GaAl6P7 in Cm | WC | hole mass (harmonic mean over directions): 0.323 m_e
Bi3AlN4 in P-43m | revPBE | volume: 19.1 Å³/atom
ZrSi5C3Ge3 in Pm | PBEsol | volume: 15.3 Å³/atom
ordered Ti0.25Zr0.75O2 in P-4m2 | PBE | formation energy: -3.24 eV/atom